Calculated properties

B1 PbSe, O substitutional on Se (O_Se) by r2SCAN+rVV10 → distance between O and its nearest neighbor Pb in the 0 charge state 2.31 angstrom, oxygen displacement from the lattice site in the 0 charge state 0.74 angstrom